Calculated properties

reaction Ru(MeCp)2* → Ru(MeCp)* + (MeCp)* on Ru(0001) precovered with 7.5 O per nm², 1.59 nm² cell by rev-vdW-DF2 (remark: this method missed its lab check on clean surfaces' barriers; DFT didn't follow the whole path) => activation barrier from the adsorbed reactant 1.92 eV, energy of the transition state relative to the gas-phase reactant 0.54 eV
dissociation step H₂(a) → 2 H(a) over Ir(111) with a Cp ligand density of 1.2 nm⁻², 1.61 nm² cell by RPBE//rev-vdW-DF2 (remark: the saddle is mainly another motion than the bond's breaking) => activation barrier from the adsorbed reactant 0.22 eV, reverse activation barrier from the separately adsorbed products 0.93 eV, energy of the transition state relative to the gas-phase reactant 0.23 eV
reaction Rh(hfac)(CO)₂* → Rh(hfac)(CO)* + CO* on Rh(211) precovered with 10.1 H per nm², 1.78 nm² cell, hfac: hexafluoroacetylacetonate by RPBE//rev-vdW-DF2 (remark: the reactant is unbound in this method, so this means little) => activation barrier from the adsorbed reactant 0.04 eV
loss of one Cl atom from adsorbed AlH₃Cl to the surface, forming AlH₃* and Cl*, on Al-terminated NiAl(100) by r²SCAN+rVV10//rev-vdW-DF2 (remark: the same calculation in rev-vdW-DF2 missed its lab check) => activation barrier from the adsorbed reactant 0.38 eV
reaction AlH(iPr-amd)* → AlH* + iPr-amd* on Al/Cu-terminated θ-CuAl2(101), iPr-amd: N,N'-diisopropylacetamidinate by RPBE//rev-vdW-DF2 => activation barrier from the adsorbed reactant 1.49 eV
reaction MoH2(Cp)* → MoH2* + (Cp)* on Mo/Si-terminated tetragonal MoSi2(110) by optB88-vdW//rev-vdW-DF2 (remark: the same calculation in rev-vdW-DF2 missed its lab check) => activation barrier from the adsorbed reactant 1.76 eV
dissociation SiHCl₃* → SiHCl₂* + Cl* on the mixed Ni/Si-terminated NiSi(111) surface precovered with 1.9 dmap per nm², 1.54 nm² cell, dmap: 1-dimethylamino-2-propoxide by optB88-vdW//rev-vdW-DF2 (remark: the same calculation in rev-vdW-DF2 missed its lab check on clean surfaces' barriers; the layer has a lower arrangement that the search missed; the saddle is mainly another motion than the bond's breaking) => activation barrier from the adsorbed reactant 0.39 eV, reverse activation barrier from the separately adsorbed products 2.03 eV
the reaction CH3CH2CH2* → CH3CH2CH* + H* on Si-terminated Mo5Si3(110) by optB88-vdW//rev-vdW-DF2 (remark: the same calculation in rev-vdW-DF2 missed its lab check; the barrier may be too low, as DFT didn't follow the whole path) => activation barrier from the adsorbed reactant 0.80 eV